compound  case  method  remark  result
Al-doped monoclinic HfO2 (P21/c) with Al on 12.5% of cation sites and charge-compensating vacancies on 3.12% of O sites  σ = 0, single SQS configuration, Hf28Al4O62  r²SCAN+rVV10  -  average Born effective charge of Al 3.37 e; average Born effective charge of Hf 5.04 e; average Born effective charge of O -2.49 e
wurtzite AlN co-doped with B (12.5% of cation sites) and La (12.5% of cation sites)  σ = 0, single SQS configuration, Al36B6La6N48  r²SCAN+rVV10  -  mean Z* of Al normal to the c axis 2.61 e; mean c-axis Born effective charge of Al 2.77 e; mean Z* of La normal to the c axis 3.94 e; mean c-axis Born effective charge of La 3.94 e; mean Z* of B normal to the c axis 2.11 e; mean c-axis Born effective charge of B 2.46 e
Al-doped monoclinic HfO2 (P21/c) with Al on 6.25% of cation sites and charge-compensating vacancies on 1.56% of O sites  lattice-matched to the polar phase's (001) plane under -3% biaxial strain, own minimum-energy orientation, cation disorder from a single Hf30Al2O63 SQS  r²SCAN+rVV10  -  average Born effective charge of Al 3.33 e; average Born effective charge of Hf 5.10 e; average Born effective charge of O -2.53 e
wurtzite AlN with Ga on 8.33% of the cation sites  stress-free, one quasi-random Al44Ga4N48 cell  r²SCAN+rVV10  -  mean Z* of Al normal to the c axis 2.54 e; mean c-axis Born effective charge of Al 2.69 e; mean Z* of Ga normal to the c axis 2.53 e; mean c-axis Born effective charge of Ga 2.68 e; mean Z* of N normal to the c axis -2.54 e; mean c-axis Born effective charge of N -2.69 e
Al,F-codoped t-HfO2 (P42/nmc) with 12.5% Al on the cation sublattice and 6.25% F on the anion sublattice  σ = 0, single SQS configuration, Hf28Al4O60F4  r²SCAN+rVV10  the tetragonal cell is distorted, and is tetragonal only on average; the cell is held, and may deform if free  average Born effective charge of Al 3.30 e; average Born effective charge of Hf 5.11 e; average Born effective charge of O -2.51 e; average Born effective charge of F -1.47 e
wurtzite AlN co-doped with Zn (16.7% of cation sites) and Ti (16.7% of cation sites)  (0001) epitaxial film, +1% biaxial strain, alloy modeled by one Al32Zn8Ti8N48 SQS  r²SCAN+rVV10  -  mean Z* of Al normal to the c axis 2.67 e; mean c-axis Born effective charge of Al 2.82 e; mean Z* of Zn normal to the c axis 1.86 e; mean c-axis Born effective charge of Zn 2.02 e; mean Z* of Ti normal to the c axis 3.50 e; mean c-axis Born effective charge of Ti 3.89 e
w-Al0.75Sc0.25N:(Si,C) with Si substituting 8.33% of cations and C substituting 8.33% of anions  σ = 0, single SQS configuration, Al32Sc12Si4C4N44  r²SCAN+rVV10  -  mean Z* of Al normal to the c axis 2.60 e; mean c-axis Born effective charge of Al 2.74 e; mean Z* of Si normal to the c axis 3.01 e; mean c-axis Born effective charge of Si 3.07 e; mean Z* of Sc normal to the c axis 3.07 e; mean c-axis Born effective charge of Sc 3.34 e
wurtzite Al0.67Sc0.33N with Ti on 6.25% of the cation sites and compensating vacancies on 2.08% of the cation sites  stress-free, one quasi-random Al28Sc16Ti3N48 cell  r²SCAN+rVV10  -  mean Z* of Al normal to the c axis 2.69 e; mean c-axis Born effective charge of Al 2.82 e; mean Z* of Sc normal to the c axis 3.07 e; mean c-axis Born effective charge of Sc 3.38 e; mean Z* of Ti normal to the c axis 3.58 e; mean c-axis Born effective charge of Ti 4.11 e
aluminum-substituted tetragonal HfO2 (P42/nmc) with a cation doping level of 12.5%, a compensating vacancy concentration of 3.12% of O sites and sequential dopant filling of adjacent cation layers parallel to (010) of the ferroelectric phase  no applied stress or strain, modeled with a Hf28Al4O62 cell  r²SCAN+rVV10  the tetragonal cell is distorted, and is tetragonal only on average  average Born effective charge of Al 3.18 e; average Born effective charge of Hf 5.15 e; average Born effective charge of O -2.53 e
wurtzite Al0.67Sc0.33N with Si on 8.33% of the cation sites and C on 8.33% of the anion sites  stress-free, one quasi-random Al28Sc16Si4C4N44 cell  r²SCAN+rVV10  -  mean Z* of Al normal to the c axis 2.65 e; mean c-axis Born effective charge of Al 2.76 e; mean Z* of Sc normal to the c axis 3.03 e; mean c-axis Born effective charge of Sc 3.37 e; mean Z* of Si normal to the c axis 3.05 e; mean c-axis Born effective charge of Si 3.17 e
polar orthorhombic (Pca21) Hf0.5Zr0.5O2 with Al on 6.25% of the cation sites and Ta on 6.25% of the cation sites  stress-free, one quasi-random Hf14Zr14Al2Ta2O64 cell  r²SCAN+rVV10  -  average Born effective charge of Al 3.44 e; average Born effective charge of Hf 5.23 e; average Born effective charge of Zr 5.31 e; average Born effective charge of Ta 6.18 e; average Born effective charge of O -2.61 e
wurtzite AlN co-doped with Zn (12.5% of cation sites) and Si (12.5% of cation sites)  σ = 0, single SQS configuration, Al36Zn6Si6N48  r²SCAN+rVV10  -  mean Z* of Al normal to the c axis 2.58 e; mean c-axis Born effective charge of Al 2.72 e; mean Z* of Si normal to the c axis 3.11 e; mean c-axis Born effective charge of Si 3.24 e; mean Z* of Zn normal to the c axis 1.76 e; mean c-axis Born effective charge of Zn 1.92 e
ferroelectric ZrO2 (space group Pca2_1) with aluminum on 12.5% of the cation sites filling contiguous a-normal cation layers in succession and compensated by vacancies on 3.12% of the oxygen sites  no applied stress or strain, modeled with a Zr28Al4O62 cell  r²SCAN+rVV10  the polar phase is strongly distorted  average Born effective charge of Al 3.32 e; average Born effective charge of Zr 5.29 e; average Born effective charge of O -2.60 e
wurtzite Al0.67Sc0.33N co-doped with Mg (2.08% of cation sites) and Ti (2.08% of cation sites)  σ = 0, single SQS configuration, Al30Sc16TiMgN48  r²SCAN+rVV10  -  mean Z* of Al normal to the c axis 2.65 e; mean c-axis Born effective charge of Al 2.77 e; mean Z* of Sc normal to the c axis 2.99 e; mean c-axis Born effective charge of Sc 3.26 e; mean Z* of Mg normal to the c axis 1.83 e; mean c-axis Born effective charge of Mg 1.95 e
wurtzite AlN with Ca on 16.7% of the cation sites and Hf on 16.7% of the cation sites  (0001) film at +1% biaxial strain, one quasi-random Al32Ca8Hf8N48 cell  r²SCAN+rVV10  -  mean Z* of Al normal to the c axis 2.64 e; mean c-axis Born effective charge of Al 2.75 e; mean Z* of Ca normal to the c axis 2.16 e; mean c-axis Born effective charge of Ca 2.24 e; mean Z* of Hf normal to the c axis 3.48 e; mean c-axis Born effective charge of Hf 3.88 e
wurtzite Al0.67Sc0.33N with Be on 6.25% of the cation sites and compensating vacancies on 2.08% of the N sites  stress-free, one quasi-random Al29Sc16Be3N47 cell  r²SCAN+rVV10  -  mean Z* of Al normal to the c axis 2.61 e; mean c-axis Born effective charge of Al 2.76 e; mean Z* of Sc normal to the c axis 3.00 e; mean c-axis Born effective charge of Sc 3.26 e; mean Z* of Be normal to the c axis 1.80 e; mean c-axis Born effective charge of Be 1.69 e
wurtzite AlN co-doped with Zn (8.33% of cation sites) and Si (8.33% of cation sites)  (0001) epitaxial film, +1% biaxial strain, alloy modeled by one Al40Zn4Si4N48 SQS  r²SCAN+rVV10  -  mean Z* of Al normal to the c axis 2.56 e; mean c-axis Born effective charge of Al 2.72 e; mean Z* of Zn normal to the c axis 1.77 e; mean c-axis Born effective charge of Zn 1.90 e; mean Z* of Si normal to the c axis 3.08 e; mean c-axis Born effective charge of Si 3.34 e
wurtzite AlN with Zn on 8.33% of the cation sites and Hf on 8.33% of the cation sites  (0001) film at +2% biaxial strain, one quasi-random Al40Zn4Hf4N48 cell  r²SCAN+rVV10  -  mean Z* of Al normal to the c axis 2.59 e; mean c-axis Born effective charge of Al 2.77 e; mean Z* of Zn normal to the c axis 1.86 e; mean c-axis Born effective charge of Zn 2.01 e; mean Z* of Hf normal to the c axis 3.48 e; mean c-axis Born effective charge of Hf 4.31 e
wurtzite Al0.75Sc0.25N with La on 4.17% of the cation sites  stress-free, one quasi-random Al34Sc12La2N48 cell  r²SCAN+rVV10  -  mean Z* of Al normal to the c axis 2.62 e; mean c-axis Born effective charge of Al 2.71 e; mean Z* of Sc normal to the c axis 3.04 e; mean c-axis Born effective charge of Sc 3.28 e; mean Z* of La normal to the c axis 3.88 e; mean c-axis Born effective charge of La 3.91 e
wurtzite-type Al0.75Sc0.25N with boron substituted on 8.33% of the cation sites  (0001) epitaxial film, 0% biaxial strain, alloy modeled by one Al32Sc12B4N48 SQS  r²SCAN+rVV10  -  mean Z* of Al normal to the c axis 2.62 e; mean c-axis Born effective charge of Al 2.76 e; mean Z* of B normal to the c axis 2.18 e; mean c-axis Born effective charge of B 2.66 e; mean Z* of Sc normal to the c axis 3.05 e; mean c-axis Born effective charge of Sc 3.25 e